crystal; space group; system; theory; remark; result
amorphous In-Zn oxide (In:Zn = 5:1); -; "O atom (bonded to 3 In and 1 Zn; 3.99 Å from the defect) at an O vacancy (charge 0; the missing O was bonded to 3 In; nearest metals In at 1.8 Å, In at 1.9 Å, In at 2.2 Å, Zn at 3.4 Å and Zn at 3.5 Å)"; HSE06 on r²SCAN geometries; "such values missed their lab check; a learned potential made the glass; it may ionize in a larger cell; includes a lasting rearrangement of the glass; the sign means little, as η is near 1"; quadrupole coupling C_Q of ¹⁷O -2.87 MHz
amorphous In-Ga oxide (In:Ga = 1:5); -; "O atom (bonded to 3 Ga; 3.26 Å from the defect) at interstitial H (charge +1; as a hydroxyl; nearest metals Ga at 2.3 Å, Ga at 2.6 Å, Ga at 2.8 Å, Ga at 2.8 Å and Ga at 2.8 Å)"; HSE06 on r²SCAN geometries; "such values missed their lab check; a learned potential made the glass"; quadrupole coupling C_Q of ¹⁷O 6.18 MHz
hexagonal La2O3; P-3m1; N on O's site next to Si on La's site, in its lowest form at each charge; DD-r²SCAN; not checked against measurements; "lowest principal value of the elastic dipole (positive if it expands the crystal) (charge -2, Fermi level at the valence band top) 3.1 eV; middle principal value of the elastic dipole (positive if it expands the crystal) (charge -2, Fermi level at the valence band top) 3.9 eV; highest principal value of the elastic dipole (positive if it expands the crystal) (charge -2, Fermi level at the valence band top) 9.7 eV"
Cu(CH3NC(CH3)NCH2) adsorbed on Al/Cu-terminated η2-CuAl(001) (axes b < c < a); -; -; rev-vdW-DF2; this method missed its lab check; formation energy (against Cu(s), CH4(g), NH3(g) and H2(g)) 3.20 eV
reaction MoCl4* + Si* → MoCl3* + SiCl* on Mo(321) precovered with 5.4 Si per nm²; -; supercell area of 1.11 nm²; rev-vdW-DF2; -; "Mo-Cl distance in the transition state (breaking bond) 2.99 Å; Cl-Si distance in the transition state (forming bond) 2.23 Å; magnitude of the transition state's imaginary frequency (rigid slab) 78 cm-1; net Bader charge on the adsorbate in the transition state -1.18 e; zero-point correction to the forward barrier 0.00 eV"
pristine β-Si3N4(0001); -; "C atom (in C4H9Si; bonded to 3 H and Si) of reacted SiMe4 (split into C4H9Si (on Si) and 3 × H (on N)), at a coverage of 0.67/nm²"; r²SCAN ΔSCF on r²SCAN+rVV10 geometries; "not checked against measurements; the surface is metastable, as it has a lower form; other products may be lower"; "core-level C 1s binding-energy shift (relative to C bonded to 3 H and Si in gaseous SiMe4) 0.08 eV; initial-state part of the C 1s shift (relative to C bonded to 3 H and Si in gaseous SiMe4) 1.10 eV; final-state (screening) part of the C 1s shift (relative to C bonded to 3 H and Si in gaseous SiMe4) -1.02 eV"
monoclinic Ga2O3; -; Fe(Ga)–Ca(Ga), most stable geometry for each charge state; HSE06; "the supercell may bias an open shell's anisotropy; not checked against measurements"; "change in formation energy at a hydrostatic volume change of -1.5% (charge -1, Fermi level at the valence band top) 250 meV; change in formation energy at a hydrostatic volume change of +1.5% (charge -1, Fermi level at the valence band top) -248 meV; change in formation energy at -2% biaxial strain in the (001) plane (charge -1, Fermi level at the valence band top) 485 meV; change in formation energy at +2% biaxial strain in the (001) plane (charge -1, Fermi level at the valence band top) -614 meV; change in formation energy at -1% strain under uniaxial stress along [100] (charge -1, Fermi level at the valence band top) 60 meV; change in formation energy at +1% strain under uniaxial stress along [100] (charge -1, Fermi level at the valence band top) -61 meV"
interstitial O defect in the near-interface region of a SiO2/4H-SiC(11-20) stack; -; 0.8 Å from interface 1 on the a-SiO2 side, q = +1: 2 Si neighbours, q = -2: 2 Si neighbours, EF = E_VBM(4H-SiC), O2 molecule as reference; r2SCAN; "one site in one model; the defect moves or rebonds away from this site; not checked against measurements"; formation energy (charge 0) 0.54 eV
CoSi2(111) with Si–Co–Si trilayer termination and 3.6 F atoms nm⁻² adsorbed on the initially clean surface; -; 1.10 nm² supercell; r²SCAN+rVV10; from a provisional projection; mean ICOHP of the intact back bonds to Co after the modification (surface Si bonded to 1 F of the added atoms) -1.99 eV
anatase TiO2; -; point defect Co(Ti), net magnetization 4 μB (q = -1), 3 μB (q = -2); HSE06; such barriers missed their lab check, and real ones can be far lower; "classical capture barrier from the configuration-coordinate curves (electron capture at charge -1) 0.08 eV; Marcus capture barrier (electron capture at charge -1) 0.07 eV"
rhombohedral BaTiO3; R3m, no. 160; point defect Mg(Ti); HSE06; -; "distance from the Mg atom to its nearest neighbour, O (charge +1) 1.92 Å; displacement of the Mg atom from the lattice site (charge +1) 0.43 Å; distance from the Mg atom to its nearest neighbour, O (charge 0) 2.02 Å; displacement of the Mg atom from the lattice site (charge 0) 0.28 Å; distance from the Mg atom to its nearest neighbour, O (charge -2) 2.12 Å; displacement of the Mg atom from the lattice site (charge -2) 0.13 Å"
zinc-blende BN; -; point defect Ca(B); r²SCAN with HSE06 band edges + a polaron self-interaction correction; "may be too deep; the host's gap may be too narrow; not converged with the cell's size; this method missed its lab check"; "transition level above valence band (0/-1) 1.94 eV; transition level below conduction band (0/-1) 3.85 eV"
aluminum nitride AlN; -; Y(Al)–O(N), charge -1, atom: Y with 4 N at 2.17 to 2.88 Å and 1 O at 2.18 Å, part of the defect; PBEsol ΔSCF on r²SCAN geometries; such values missed their lab check, which had only other elements; core-level Y 3d binding-energy shift (relative to Y on Al's site at charge 0) -1.01 eV
Hf on Si's site near the interface of monoclinic HfO2(001) on amorphous SiO2; -; 6.3 Å into the amorphous SiO2 from interface 2, at a site bonded to 4 O, Fermi level at the VBM of monoclinic HfO2, against hcp Hf and Si; HISS; "one site in one model; a hybrid's energy for a metal is a doubtful reference; not checked against measurements"; formation energy (charge 0) -0.71 eV
Sb atom dissolved interstitially in amorphous Ni50Zr50; -; relaxed from the largest voids, site-averaged; r2SCAN; a learned potential made the glass; "Bader charge of Sb (at the easiest hop's saddle) -0.94 e; Bader volume of Sb (at the easiest hop's saddle) 25.7 Å³; magnetic moment of Sb (at the easiest hop's saddle) 0 μB; distance from Sb to its nearest atom (at the easiest hop's saddle) 2.48 Å"
amorphous HfO2 with 6.7 F atoms/nm²; -; "surface Hf atom (bonded to 3 O and 4 F, and to O of the adsorbate; 2.7 Å below the adsorbate-free surface's top heavy atom) beside intact adsorbed N2O, at a coverage of 0.84/nm²"; r²SCAN ΔSCF on r²SCAN+rVV10 geometries; "its lab check passed, but had no case like this; one small patch, and a learned potential made the glass; the surface is metastable, as it has a lower form; its calibration, in a metal, may not carry over; less sure for a transition metal in a compound"; core-level Hf 4f7/2 binding energy (from the vacuum level of the adsorbate-free surface, calibrated to one measured line) 22.82 eV
intergranular diffusion of N along the Σ5 (001) twist grain boundary of fcc Rh; -; -; RPBE; the same calculation in r2SCAN missed its lab check; "activation energy including any defect formation (along [310]) 1.10 eV; activation energy including any defect formation (along [-130]) 0.94 eV; activation energy in the easiest direction minus the bulk's -0.19 eV; activation energy in the easiest direction minus the bulk's, plus the segregation energy -1.12 eV"
bilayer of PtSSe (Se-Pt-S from the bottom) on H-MoTe2 in AbA CaB stacking; -; sites labeled bottom to top, uppercase for anions and lowercase for cations, strained to the same lattice parameter; HSE06-D3(BJ) on r²SCAN+rVV10 geometries; not checked against measurements; electrostatic potential step (vacuum above minus below) -805.4 mV
ZrSiO4; I41/amd; interstitial H next to interstitial H, charge +1, spin 1/2, about C1 symmetry, nucleus: Si with 4 O at 1.60 to 1.69 Å, 3.87 Å from the atom with the most spin; HSE06; this charge is never the stable one; "net spin on the atom (in its Voronoi cell) 0.001 electrons; net s spin on the atom (in its PAW sphere) 0.001 electrons; net p spin on the atom (in its PAW sphere) 0.001 electrons"
monoclinic ZrO2; -; point defect Zr(i), net magnetization 1 μB (q = +3), 0 μB (q = +2); DD-r²SCAN + one-dimensional multiphonon theory with HSE06 coupling; "other routes probably dominate; such values missed their lab check badly, and real capture can be far faster"; direct multiphonon capture cross-section at 300 K (electron capture at charge +3) 1.9e-17 cm²
aqueous cleavage of the Si-O bond of Si(OH)3-OGe(OH)3 (a cluster model of SiGe's oxide) by HF2⁻ with NH4⁺; -; associative mechanism, 3 additional explicit waters, preformed etchant complex at 1 mol/L; B3LYP-D4/C-PCM; this method missed its lab check; Gibbs energy rise at 25 °C (between the two points that set ωB97M-V's barrier) 55.8 kJ/mol
initially bare Al(110), then modified (added Br: 4.4 per nm²); -; recoil ejection of AlBr from the surface, kick along the outward normal to the group AlBr as a whole, which has 7 Al-Al bonds to the surface and whose Al lies 2.31 Å below the highest atom, 0.90 nm² cell at 0 K; r²SCAN molecular dynamics; "this method missed its lab check on differences between elements' cohesive energies; the threshold for a recoil of one of its atoms alone could be quite different"; "threshold recoil energy 3.07 eV; ratio of the threshold recoil energy to the frozen-atom removal energy 1.22"
Si(100)-(2×1) slab with one OH at the same end of every dimer in a row and one H at the opposite end; -; "C atom (in a molecule with no bond to the surface; bonded to 3 H and Si; one of 3 alike) of intact adsorbed SiMe3(OMe), at a coverage of 0.85/nm²"; HSE06 ΔSCF on r²SCAN+rVV10 geometries; "its lab check passed, but had no case like this; the surface is metastable, as it has a lower form"; core-level C 1s binding energy (from the vacuum level of the adsorbate-free surface, calibrated to one measured line) 289.51 eV
the reaction dmap* + CH3CH2OH* → Hdmap* + CH3CH2O* on Cu(111); -; Hdmap: 1-dimethylamino-2-propanol, dmap: 1-dimethylamino-2-propoxide; harmonic transition-state theory on r²SCAN+rVV10//rev-vdW-DF2; the same calculation in rev-vdW-DF2 missed its lab check on barriers; "log10 of the forward rate constant in s⁻¹ (200 °C, per site at unit coverages) 9.1; log10 of the forward rate constant in s⁻¹ (300 °C, per site at unit coverages) 9.5; log10 of the forward rate constant in s⁻¹ (400 °C, per site at unit coverages) 9.8; log10 of the backward rate constant in s⁻¹ (300 °C, per site at unit coverages) 11.7"
free-standing HfO2 slab (parent phase: monoclinic P21/c, orientation: (001), cation layers: 6); -; (2×1) surface supercell, unpassivated, 1 Mg_Hf + 1 V_O per 53 Å², dopants in the top cation layer; LDA on r²SCAN+rVV10 geometries; the same calculation in r2SCAN+rVV10 missed its lab check; segregation energy from the film's middle (negative if favorable) -2.473 eV per Mg
amorphous oxide of In and Ga in the atomic ratio 1:1; -; Ga atom (bonded to 4 O at 1.80 to 1.88 Å), defect-free, melt-quenched sample 5; HSE06 on r²SCAN geometries; "such values missed their lab check; a learned potential made the glass"; quadrupole coupling C_Q of ⁷¹Ga 13.4 MHz
amorphous indium gallium zinc oxide with an atomic ratio of In:Ga:Zn = 2:3:1; -; "O atom (bonded to 3 In and 1 Ga; 2.96 Å from the defect) at an O vacancy (charge 0; the missing O was bonded to 2 In and 2 Ga; nearest metals Ga at 1.6 Å, In at 1.8 Å, In at 2.5 Å, Ga at 2.8 Å and Zn at 2.9 Å)"; LAK on r²SCAN geometries; "such values missed their lab check; a learned potential made the glass; the sign means little, as η is near 1"; quadrupole coupling C_Q of ¹⁷O -2.84 MHz
reaction Ge(GeH3)(SiH3)2-H + F⁻ (Ge-H cleavage, aqueous, SiGe cluster model); -; with 3 extra water molecules treated explicitly, 1 mol L⁻¹ etchant, direct pathway involving no adduct; ωB97M-V/SMD//B3LYP-D4; this method missed its lab check; "Gibbs energy of the reactant complex relative to the separated reactants (25 °C) 35.1 kJ/mol; Gibbs energy of the transition state relative to the separated reactants (Ge-F forms, Ge-H breaks and H transfer, 25 °C) 181.4 kJ/mol; Gibbs energy of the product complex relative to the separated reactants (25 °C) 53.8 kJ/mol"
Ni3Si; Pm-3m; Cl trapped at a vacancy of Ni, Cl next to 4 Ni and 4 Si, including the vacancy's formation, Cl taken from Cl2 gas, removed Ni referred to the pure element; r2SCAN; not checked against measurements; "solution energy (without zero-point energy) 4.00 eV; solution energy (with zero-point energy) 4.04 eV"
4H-SiC; -; Si(C)–N(C), 4H polytype, charge +1, on the C site with 4 Si at 1.89 Å and the C site with 4 Si at 1.88 to 1.90 Å, atom: Si with 4 Si at 2.14 to 2.16 Å, part of the defect; r²SCAN ΔSCF; "such values missed their lab check; the frozen core may make Si's shifts 10 to 20% too large"; "core-level Si 2p binding-energy shift (relative to the mean over Si's sites in the perfect crystal) -2.68 eV; initial-state part of the Si 2p shift (relative to the mean over Si's sites in the perfect crystal) -2.40 eV; final-state (screening) part of the Si 2p shift (relative to the mean over Si's sites in the perfect crystal) -0.28 eV"
H interstitial near the Al2O3–Ge(001) interface; -; 7.0 Å into the Ge from interface 2, the lower (001) face of Ge against Al2O3, bonded to 2 Ge at charge +1, bonded to 1 Ge at charge -1, Fermi level at the VBM of Ge, against H2 molecules; r2SCAN; "one site in one model; not checked against measurements"; "formation energy (charge +1) 1.41 eV; formation energy (charge 0) 1.73 eV; formation energy (charge -1) 1.71 eV"
bulk AlN (P63mc) in which germanium occupies 2.78% of the aluminum positions (impurity density 1.3×10²¹ cm⁻³); -; neutral dopants in a periodic supercell, undoped r2SCAN lattice parameters, without SOC; TASK on r²SCAN geometries; "not checked against measurements; the conduction band edge is ill-defined"; "shift on doping of the lowest level into which the conduction band edge splits (minority spin) -0.848 eV; spectral weight of the lowest level into which the conduction band edge splits (minority spin) 39 %; shift on doping of the second-lowest level into which the conduction band edge splits (minority spin) 0.374 eV; spectral weight of the second-lowest level into which the conduction band edge splits (minority spin) 60 %"